Computed values

Within r2SCAN, Cu2YBiO6 (copper yttrium bismuth oxide) [R3, No. 146] (remark: doubtful; without LO-TO splitting) is found to have an ω_max(Γ) of 578 cm^-1. BaPtSeO6 [P312] (on the lattice of BaPtTeO6) was studied in PBEsol (remark: without LO-TO splitting), where its ω_max(Γ) equals 657 cm^-1. cobalt monoboride [Pnma, No. 62] (-1.5% biaxial strain in the (010) plane) was studied in MACE-MPA-0 (machine-learned potential) (remark: without LO-TO splitting), where its ω_max(Γ) equals 657 cm^-1. Cd5BeSe2Te4 [P3m1, No. 156] was studied in PBEsol (remark: without LO-TO splitting), where its ω_max(Γ) equals 452 cm^-1. NaMnSe2 (sodium manganese selenide) [I-4m2, No. 119] was studied in HSE06 (remark: doubtful: it relaxed to a cell whose proportions differ from the given one's by over 8%; without LO-TO splitting), where its ω_max(Γ) equals 258 cm^-1. trigonal elemental selenium [P3_121, No. 152] was studied in MACE-MPA-0+D3(BJ) (machine-learned potential) (remark: without LO-TO splitting), where its ω_max(Γ) equals 205 cm^-1. When it is measured, the highest zone-centre phonon is 237 cm⁻¹ (trigonal selenium, single crystal, A1, Raman). Cd2HgZn3S6 (cadmium mercury zinc sulfide) [P3m1, No. 156] (+2% biaxial strain in the (10-10) plane) was studied in r2SCAN (remark: without LO-TO splitting), where its ω_max(Γ) equals 328 cm^-1. Within HSE03, Ca5Pd [P-62m] (remark: without LO-TO splitting) is found to have an ω_max(Γ) of 202 cm^-1. Within r2SCAN, BiFr4AsSb4 [Fmm2, No. 42] (remark: without LO-TO splitting) is found to have an ω_max(Γ) of 233 cm^-1. Within PBEsol, intermetallic Ba2Cu [I4/mmm, No. 139] (on the lattice of Ba2Ag) (remark: without LO-TO splitting) is found to have an ω_max(Γ) of 95 cm^-1. Within PET-OMAD-S (machine-learned potential), Ti2V3C4 (titanium vanadium carbide) [C2/m, No. 12] (at 4 GPa) (remark: without LO-TO splitting) is found to have an ω_max(Γ) of 749 cm^-1. Within r2SCAN, BiAgOTe [P4/nmm, No. 129] (remark: without LO-TO splitting) is found to have an ω_max(Γ) of 374 cm^-1. calcium trisulfide [Aea2, No. 41] was studied in HSE06 (remark: without LO-TO splitting), where its ω_max(Γ) equals 524 cm^-1. Within PBEsol, intermetallic SrHfPt2 [P4/mmm, No. 123] (remark: without LO-TO splitting) is found to have an ω_max(Γ) of 157 cm^-1. Mg6AuZn [I4/mmm] was studied in PBEsol (remark: without LO-TO splitting), where its ω_max(Γ) equals 246 cm^-1. SnZnCuNaSe4 [I-4, No. 82] was studied in r2SCAN (remark: without LO-TO splitting), where its ω_max(Γ) equals 228 cm^-1. Within r2SCAN, SrAl4S7 (strontium aluminum sulfide) [C2/c, No. 15] (+1% uniaxial strain along [010]) (remark: without LO-TO splitting) is found to have an ω_max(Γ) of 525 cm^-1. Within r²SCAN+D3(BJ), 1T-stannic selenide [P-3m1, No. 164] (+1.5% uniaxial strain along [1-100]) (remark: without LO-TO splitting) is found to have an ω_max(Γ) of 248 cm^-1. Within PBEsol, CuF3 [R-3c] (remark: without LO-TO splitting) is found to have an ω_max(Γ) of 557 cm^-1. Within MACE-MPA-0 (machine-learned potential), intermetallic La2InSn3Al4 [Amm2, No. 38] (on the lattice of La2InGa3Al4) (remark: without LO-TO splitting) is found to have an ω_max(Γ) of 394 cm^-1. Ag2ScInS4 (silver scandium indium sulfide) [I-4, No. 82] (+3.6% shear strain between [001] and [100]) was studied in r2SCAN (remark: without LO-TO splitting), where its ω_max(Γ) equals 350 cm^-1. LaNiCuSi (lanthanum nickel copper silicide) [P6_3mc, No. 186] was studied in PET-OMat-S (machine-learned potential) (remark: without LO-TO splitting), where its ω_max(Γ) equals 334 cm^-1. Within PBEsol, HgCs2ClBr3 [Immm, No. 71] (+1% biaxial strain in the (100) plane, other dimensions held) (remark: without LO-TO splitting) is found to have an ω_max(Γ) of 184 cm^-1. Within LDA, intermetallic CsZn2 [Imma, No. 74] (remark: without LO-TO splitting) is found to have an ω_max(Γ) of 276 cm^-1.